DFT results

Formula, Case, Method, Remark, ¹⁷O QCC (C_Q) [MHz], EFG asymmetry parameter η
melt-quenched amorphous InGaZnO4 (quench rate 3 K/ps), "O atom (bonded to 3 In and 1 Ga at 1.89 to 2.31 Å), quenched structure 5, no defects", r2SCAN, such values missed their lab check; a learned potential made the glass, 2.97, 0.47